First-principles data

We ran harmonic transition-state theory on r2SCAN+rVV10//rev-vdW-DF2 on the reaction MoH2Cp2* → MoH2(cyclo[CCHCHCHCH])(Cp)* + H* on Si-terminated tetragonal MoSi2(112) precovered with 15.7 Si per nm² (periodic surface cell of 1.65 square nanometres) (remark: the same calculation in rev-vdW-DF2 missed its lab check on clean surfaces' barriers; the barrier may be far too high, as the path may not begin at the reactant's lowest pose; the surface itself rearranges; the layer rearranges into a lower form than its reference; the search may have missed a lower arrangement of the layer; the layer is metastable; may be too fast, as any rise to the separated fragments isn't counted) and found that its log10 of the reaction probability per collision from the gas (300 °C) is -4.9. When the reaction Al(CH3)2Cl* → Al(CH3)Cl* + CH3* on Al/Co-terminated CoAl(110) precovered with 1.9 (EtCp) per nm² (1.6 nm² cell) is calculated with harmonic transition-state theory on RPBE//rev-vdW-DF2 (remark: may be too fast, as any rise to the separated fragments isn't counted), the log10 of the reaction probability per collision from the gas (300 °C, if the layer doesn't block it) is -9.8. When the surface reaction BCl₃_ads → BCl₂_ads + Cl_ads on Mo(321) with 23.4 × 10¹⁴ cm⁻² of preadsorbed B (periodic surface cell of 1.11 square nanometres) is calculated with harmonic transition-state theory on r2SCAN+rVV10//rev-vdW-DF2 (remark: the same calculation in rev-vdW-DF2 missed its lab check on clean surfaces' barriers; the layer has a lower arrangement that the search missed; the saddle has no imaginary mode on a rigid slab; the surface itself rearranges; counts from the reactant's rearranged layer), the log10 of the reaction probability per collision from the gas (300 °C) is 0.0. When the dissociation of adsorbed HCN into adsorbed CH and N on CN-precovered Rh(111) (2.0 CN per nm²) (periodic surface cell of 1.01 square nanometres) is calculated with harmonic transition-state theory on r2SCAN+rVV10//rev-vdW-DF2 (remark: the same calculation in rev-vdW-DF2 missed its lab check on clean surfaces' barriers; any barrier to entering the layer is left out; the slab's lower magnetic state isn't used), the log10 of the reaction probability per collision from the gas (300 °C, if the layer doesn't block it) is 0.0.